crystal  system  method  remark  result
aqueous cleavage of the Si-O bond of Si(CH3)3-OSi(OH)3 (a cluster model of a silylated oxide or low-k film) by water  pure water, 3 explicit water molecules added, direct reaction, no adduct formed  ωB97M-V/SMD//B3LYP-D4  this method missed its lab check  Gibbs free energy barrier at 25 °C (largest rise from the reactants or any preceding minimum) 144.5 kJ/mol; log10 of the Eyring rate constant per bond (s⁻¹) in pure water at 25 °C -12.5
hydrolysis of the Si–F bond of Si(OH)F2-F in water  +3 explicit H2O, pure H2O, associative  r2SCAN-D4/SMD//B3LYP-D4  this method missed its lab check  Gibbs free energy barrier at 25 °C (largest rise from the reactants or any preceding minimum) 24.9 kJ/mol; log10 of the Eyring rate constant per bond (s⁻¹) in pure water at 25 °C 8.4
aqueous Si–Si oxidation with HO2⁻ as the oxidant at the SiH(OH)-Si edge unit of a Si(100) cluster model (ten-atom Si cage, dangling bonds saturated with hydrogen)  with 3 extra water molecules treated explicitly, 1 mol L⁻¹ etchant, oxidation via a multistep mechanism  LC-ωPBE-D3(BJ)/SMD//B3LYP-D4  this method missed its lab check  Gibbs free energy barrier at 25 °C (largest rise from the reactants or any preceding minimum) 47.8 kJ/mol; log10(k_Eyring/s⁻¹) per bond at 25 °C with 1 mol/L etchant 4.4
aqueous Si–N bond cleavage in Si(NH2)2F-NHSiH3 (Si3N4 cluster model) by H2O with the assistance of H2SO4  3 additional explicit water molecules, 1 M preassociated etchant, associative pathway  ωB97M-V/SMD//B3LYP-D4  this method missed its lab check; probably overstates the barrier, as another protonated group would leave first; ωB97M-V's Si-N barriers are far below those from measured etch rates  Gibbs free energy barrier at 25 °C (largest rise from the reactants or any preceding minimum) 76.4 kJ/mol; log10 of the reaction rate per bond in 1/s from the Eyring equation at 25 °C with the preassociated etchant complex at 1 M -0.6
acid hydrolysis of the In–P bond in the InP cluster model In(OH)2(H2O)-PH2 by aqueous H3O⁺  reactants plus 3 explicit H2O, etchant conc. 1 M, hydrolysis route  PBE0-D3(BJ)/SMD//B3LYP-D4  this method missed its lab check; the metal has fewer neighbors than in many solids, so may react far more easily than its film; the metal may hold too few waters; ωB97M-V's barriers on metals are below measured ones  Gibbs free energy barrier at 25 °C (largest rise from the reactants or any preceding minimum) 80.2 kJ/mol; log10(k_Eyring/s⁻¹) per bond at 25 °C with 1 mol/L etchant -1.3
reaction of HF with Ga(OH)2(H2O)–AsH2 (model compound for GaAs) that cleaves the Ga–As linkage in aqueous solution  3 additional explicit waters, etchant concentration 1 mol/L, via initial coordination of the entering group to the metal  LC-ωPBE-D3(BJ)/SMD//B3LYP-D4  this method missed its lab check; the metal has fewer neighbors than in many solids, so may react far more easily than its film; the metal may hold too few waters; ωB97M-V's barriers on metals are below measured ones  Gibbs free energy barrier at 25 °C (largest rise from the reactants or any preceding minimum) 66.5 kJ/mol; log10(k_Eyring/s⁻¹) per bond at 25 °C with 1 mol/L etchant 1.1
Si–Si bond rupture in aqueous medium with OH⁻ as the etching species (silicon represented by the cluster Si(SiH3)3–SiH3)  explicit solvation by 3 further H2O, 1 mol dm⁻³ etchant, associative mechanism as an alternative to the lowest route found  LC-ωPBE-D3(BJ)/SMD//B3LYP-D4  this method missed its lab check  Gibbs free energy barrier at 25 °C (largest rise from the reactants or any preceding minimum) 90.6 kJ/mol
aqueous cleavage of the Si-N bond of SiF3-NHSiH3 (a cluster model of silicon nitride) by NH2OH (by its O)  3 extra explicit H2O, [etchant] = 1 M, associative pathway  r2SCAN-D4/SMD//B3LYP-D4  this method missed its lab check; another path, with a much lower barrier, may be taken instead; ωB97M-V's Si-N barriers are far below those from measured etch rates  Gibbs free energy barrier at 25 °C (largest rise from the reactants or any preceding minimum) 38.8 kJ/mol; log10(k_Eyring/s⁻¹) per bond at 25 °C with 1 mol/L etchant 6.0
aqueous cleavage of the Si-O bond of Si(OSi(OH)3)2(OH)-OSi(OH)3 (a cluster model of SiO2) by water  +3 explicit H2O, pure H2O, associative  LC-ωPBE-D3(BJ)/SMD//B3LYP-D4  this method missed its lab check  Gibbs free energy barrier at 25 °C (largest rise from the reactants or any preceding minimum) 81.4 kJ/mol; log10 of the Eyring rate constant per bond (s⁻¹) in pure water at 25 °C -1.5
the aqueous cleavage of the Si-Sn bond of SiH2(OH)-SnH3 (a cluster model of SiGeSn) by water  3 further explicit waters, in pure water, direct path with no adduct  LC-ωPBE-D3(BJ)/SMD//B3LYP-D4  this method missed its lab check  Gibbs free energy barrier at 25 °C (largest rise from the reactants or any preceding minimum) 74.9 kJ/mol; log10 of the Eyring rate constant per bond (s⁻¹) in pure water at 25 °C -0.3
the aqueous cleavage of the Si-O bond of Si(NHSiH3)(OSiH3)(OH)-OSiH3 (a cluster model of silicon oxynitride) by water (helped by H3PO4)  3 further explicit waters, etchant at 1 mol/L, associative path  LC-ωPBE-D3(BJ)/SMD//B3LYP-D4  this method missed its lab check  Gibbs free energy barrier at 25 °C (largest rise from the reactants or any preceding minimum) 79.5 kJ/mol; log10(k_Eyring/s⁻¹) per bond at 25 °C with 1 mol/L etchant -1.1
solution-phase oxidation by HO2⁻ of the Si–Si linkage in SiH(SiH3)F–SiH3 (a cluster mimicking silicon, with water as solvent)  microsolvated by 3 additional H2O, etchant at 1 M, multistep oxidative route, not the lowest identified  ωB97M-V/SMD//B3LYP-D4  this method missed its lab check; rough, as a constrained structure stands in for a saddle  Gibbs free energy barrier at 25 °C (largest rise from the reactants or any preceding minimum) 48.2 kJ/mol
the aqueous cleavage of the Si-N bond of Si(SiH3)(NH2)2-NHSiH3 (a cluster model of silicon-rich nitride) by HF2⁻  3 further explicit waters, etchant at 1 mol/L, associative path  ωB97M-V/C-PCM//B3LYP-D4  this method missed its lab check; probably overstates the barrier, as another protonated group would leave first; ωB97M-V's Si-N barriers are far below those from measured etch rates  Gibbs free energy barrier at 25 °C (largest rise from the reactants or any preceding minimum) 59.9 kJ/mol; log10(k_Eyring/s⁻¹) per bond at 25 °C with 1 mol/L etchant 2.3
acid attack by aqueous H3O⁺ on the silicon nitride model cluster Si(NH2)2F-NHSiH3 with hydrolysis of its Si–N bond  4 extra explicit H2O, [etchant] = 1 M, associative pathway  ωB97M-V/SMD//B3LYP-D4  this method missed its lab check; probably overstates the barrier, as another protonated group would leave first; ωB97M-V's Si-N barriers are far below those from measured etch rates  Gibbs free energy barrier at 25 °C (largest rise from the reactants or any preceding minimum) 34.4 kJ/mol; log10(k_Eyring/s⁻¹) per bond at 25 °C with 1 mol/L etchant 6.8
splitting of the germanium–hydrogen bond of Ge(SiH3)(OH)2–H (a cluster mimicking SiGe) by the OH⁻ anion in water  3 extra explicit H2O, [etchant] = 1 M, associative pathway  PBE0-D3(BJ)/SMD//B3LYP-D4  this method missed its lab check; ωB97M-V's barriers for Ge and SiGe are far above those from measured etch rates  Gibbs free energy barrier at 25 °C (largest rise from the reactants or any preceding minimum) 83.7 kJ/mol; log10(k_Eyring/s⁻¹) per bond at 25 °C with 1 mol/L etchant -1.9
aqueous Si-Ge scission with HF2⁻ as the etching species (SiH(GeH3)(OH)-GeH3 cluster for SiGe)  3 extra explicit H2O, [etchant] = 1 M, associative pathway  r2SCAN-D4/SMD//B3LYP-D4  this method missed its lab check; a lower path may exist; ωB97M-V's barriers for Ge and SiGe are far above those from measured etch rates  Gibbs free energy barrier at 25 °C (largest rise from the reactants or any preceding minimum) 44.8 kJ/mol; log10(k_Eyring/s⁻¹) per bond at 25 °C with 1 mol/L etchant 4.9